DFT results

With r2SCAN+rVV10, we obtain for Ge4O3F9 [No. 146] a density of 4.30 g/cc, a decomposition energy (negative if stable) of 153 meV/atom, an atomisation energy per atom of 4.26 eV atom⁻¹ and a density of states at the Fermi energy of 0.02 per eV per atom. Calculations on NiCo [No. 221] with r2SCAN yield a density of 8.91 g/cc, a decomposition energy (negative if stable) of 155 meV/atom, an atomisation energy per atom of 4.53 eV atom⁻¹ and a density of states at the Fermi energy of 1.04 per eV per atom. With r2SCAN+U, we obtain for Bi2FeAlO6 [Pc] a density of 8.34 g/cc. Calculations on Y2Ge3 [No. 69] with r2SCAN yield a density of 5.87 g/cc, a decomposition energy (negative if stable) of -8 meV/atom, an atomisation energy per atom of 4.80 eV atom⁻¹ and a density of states at the Fermi energy of 0.30 per eV per atom. Calculations on BiIn2K2As [No. 129] with r2SCAN+rVV10 yield a density of 4.81 g/cc, a decomposition energy (negative if stable) of 121 meV/atom, an atomisation energy per atom of 2.50 eV atom⁻¹ and a density of states at the Fermi energy of 0.30 per eV per atom. Calculations on TiBiSbO6 [No. 149] with vdW-DF-cx yield a density of 6.69 g/cc and a decomposition energy (negative if stable) of 20 meV/atom. With r2SCAN+rVV10, we obtain for Pt2Se3 [No. 166] a density of 10.29 g/cc, a decomposition energy (negative if stable) of 16 meV/atom, an atomisation energy per atom of 4.47 eV atom⁻¹ and a density of states at the Fermi energy of 0.24 per eV per atom. With r2SCAN, we obtain for Sr4Ge3O10 [I4/mmm] a density of 6.03 g/cc, a decomposition energy (negative if stable) of 78 meV/atom and an atomisation energy per atom of 5.31 eV atom⁻¹. Calculations on CoGe2 [No. 225] with r2SCAN yield a density of 7.72 g/cc, a decomposition energy (negative if stable) of 62 meV/atom, an atomisation energy per atom of 4.17 eV atom⁻¹ and a density of states at the Fermi energy of 0.42 per eV per atom. Measurements on CoGe2 (face-centered orthorhombic) find a density of 7.5 g/cm³. With r2SCAN, we obtain for GeTeO5 [No. 15] a density of 5.07 g/cc, a decomposition energy (negative if stable) of 34 meV/atom and an atomisation energy per atom of 4.19 eV atom⁻¹. With r2SCAN+rVV10, we obtain for GeS2 [No. 65] a density of 3.19 g/cc, a decomposition energy (negative if stable) of 37 meV/atom and an atomisation energy per atom of 3.77 eV atom⁻¹. Experiment gives GeS2 (orthorhombic, Fdd2) a density of 2.94 g/cm³ (single crystal). Experiment gives GeS2 (phase not stated) a cohesive energy of 3.63 eV per atom (heats of formation). With r2SCAN, we obtain for Zn2AsI [I-42d] a density of 5.06 g/cc, a decomposition energy (negative if stable) of -3 meV/atom and an atomisation energy per atom of 2.18 eV atom⁻¹.